We ran r2SCAN+D3(BJ)-ATM on La2TiGaO6 (P4/mmm) (at 5 GPa) (remark: doubtful) and found that its total DOS at the Fermi energy is 0.272 states/eV per atom and its spin polarization ratio near the Fermi energy is 67.90 %.
When TiWN (Cm) is calculated with rev-vdW-DF2, the calculated band gap is 0.00 eV.
When BaSc2ZrO6 (R32) is calculated with PBE+U+D3(BJ)-ATM (remark: without LO-TO splitting), the highest Γ-point phonon frequency is 716 cm⁻¹.
We ran GFN1-xTB (tight binding) on ScGa3O6 (R3) (+2.25% uniaxial strain along [11-20], other dimensions held) and found that its strain energy is 3.445 meV/atom and its tension-positive uniaxial stress is 4.700 GPa.
When ordered MgSn0.5Ge0.5O3 (R3) is calculated with AM05, the volume per atom is 10.8 Å3/atom.
We ran PBEsol on hcp Tc (P63/mmc) and found that its ab-plane ρ × λ is 5.502 10⁻¹⁶ Ω m² and its product of resistivity and electron mean free path along the c direction is 3.796 10⁻¹⁶ Ω m².
We ran RPBE on CuFe5Se6 (P-3m1) (remark: doubtful: it includes the strain energy of another functional's geometry) and found that its heat of formation is 0.06 eV/atom.
When GaAlB2N4 (P1) (P1 order with 58% unlike pairs) is calculated with PW91, the total energy with respect to the Cm configuration with 54% unlike-atom pairs is -49.97 meV/atom.
We ran PET-MAD-S 1.6 (machine-learned potential) on LiFeP (P4/nmm) (uniaxial [001] strain of +3%) and found that its lowest zone-center optical phonon frequency (negative if imaginary) is 244.6 cm⁻¹.
When ScMo2Cr (P2/m) (biaxial ε_∥ = -2%, (100) plane) is calculated with PBEsol, the largest Cr–ligand distance in the first coordination shell is 2.816 Å and the out-of-plane strain ε_⊥ for the (100) orientation is 2.482 %.
We ran PBEsol on TiNbRu2 (Fm-3m) and found that its theoretical density is 9.619 g/cm³, its mean nearest-neighbour distance is 2.679 Å, its lattice constant a is 6.187 Å and its mean bond length between the Nb site and its 8 nearest neighbours is 2.679 Å.
We ran r2SCAN+D4 on S (P3221) (biaxially strained by +1.5% in the (0001) plane, cell otherwise fixed) and found that its hole effective mass m_h* harmonically averaged over directions is 1.532 m₀, its strain energy is 0.553 meV/atom and its mean in-plane stress σ_∥ (positive = tensile) is 0.329 GPa.
We ran r²SCAN on ordered AlP0.25As0.375Sb0.375 (P3m1) and found that its heat of formation is -0.45 eV/atom.
We ran revPBE on B2 AuZn (Pm-3m) and found that its D(E) averaged from about 0.2 eV below to about 0.2 eV above E_F is 0.233 states/eV per atom.
When CoNiSi2 (Pmn21) (biaxial ε_∥ = -1%, (001) plane) is calculated with GFN1-xTB (tight binding), the strain energy is 1.393 meV/atom and the mean in-plane stress σ_∥ (positive = tensile) is -2.100 GPa.
When HgZnS2 (P3m1) is calculated with r²SCAN (remark: without LO-TO splitting), the highest Γ-point phonon frequency is 329 cm⁻¹.
When MoN (P63/mmc) is calculated with PBEsol, the total DOS at the Fermi energy is 0.363 states/eV per atom.
When Y4P2O3 (P-6m2) is calculated with MACE-MPA-0 (machine-learned potential), the volume per atom is 18.5 Å3/atom.
When BN (Fmm2) ([001] axis strained by -3%, remaining dimensions unchanged) is calculated with r²SCAN, the calculated band gap is 4.22 eV. When unstrained BN (phase not stated) is measured, the band gap is 6.4 eV (300 K, indirect).
When ScVH2 (Pmmm) is calculated with PET-MAD-S 1.6 (machine-learned potential), the lowest zone-center optical phonon frequency (negative if imaginary) is 199.4 cm⁻¹.
When TaSbS8 (P422) is calculated with PET-OMat-S (machine-learned potential), the volume per atom is 21.7 Å3/atom.
We ran rigid-ion Morse (force field) on ordered Ge0.5Si0.5O2 (Pmn21) (biaxial ε_∥ = +1.6%, (001) plane) and found that its volume per atom is 9.0 Å3/atom.
We ran PBEsol on CuAu-type LiBi (P = 4 GPa) (remark: doubtful) and found that its D(E) averaged from about 0.2 eV below to about 0.2 eV above E_F is 0.297 states/eV per atom.
We ran HSE06 on MgBi2SnO6 (Cm) (at 7.5 GPa) (remark: doubtful: the step to a band edge, which was taken from another method's bands, may not hold here) and found that its calculated E_g^dir is 4.237 eV.